Calculated properties

[HSE06+D3(BJ)] H2SO4 (space group C2/c), under 3 GPa (remark: without LO-TO splitting): highest phonon wavenumber at q = 0 (without LO–TO splitting) = 3103 cm-1
[PET-MAD-S 1.6 (machine-learned potential)] NiSn (space group P63/mmc), uniaxial strain ∥ [0001]: -0.75% (remark: without LO-TO splitting): highest phonon wavenumber at q = 0 (without LO–TO splitting) = 264 cm-1
[SOGGA] Ca2PdAu (space group Fm-3m), +0.5% biaxial strain in the (110) plane (remark: without LO-TO splitting): highest phonon wavenumber at q = 0 (without LO–TO splitting) = 219 cm-1
[r2SCAN+rVV10] Sn3GeS4 (space group Pm) (remark: without LO-TO splitting): highest phonon wavenumber at q = 0 (without LO–TO splitting) = 307 cm-1
[SevenNet-0 (machine-learned potential)] LiRuBr4 (space group I-4) (remark: without LO-TO splitting): highest phonon wavenumber at q = 0 (without LO–TO splitting) = 245 cm-1
[r2SCAN] Ba2CaPbSe4 (space group P2/m), constrained to the Ba2CaPbTe4 lattice (remark: without LO-TO splitting): highest phonon wavenumber at q = 0 (without LO–TO splitting) = 141 cm-1
[HSE06] ZrAg2In (space group P4mm) (remark: without LO-TO splitting): highest phonon wavenumber at q = 0 (without LO–TO splitting) = 174 cm-1
[PBEsol] Au6AgPd (space group Cmmm), constrained to the Au6LiAg lattice (remark: without LO-TO splitting): highest phonon wavenumber at q = 0 (without LO–TO splitting) = 176 cm-1
[PBEsol] Sr4SbBiO (space group I4mm) (remark: without LO-TO splitting): highest phonon wavenumber at q = 0 (without LO–TO splitting) = 279 cm-1
[PBEsol] Na2SrPbI6 (space group R3) (remark: without LO-TO splitting): highest phonon wavenumber at q = 0 (without LO–TO splitting) = 141 cm-1
[PBEsol] CdSn4Te5 (space group I4/mmm) (remark: without LO-TO splitting): highest phonon wavenumber at q = 0 (without LO–TO splitting) = 122 cm-1
[PBEsol] LiYAuGa (space group F-43m) (remark: without LO-TO splitting): highest phonon wavenumber at q = 0 (without LO–TO splitting) = 326 cm-1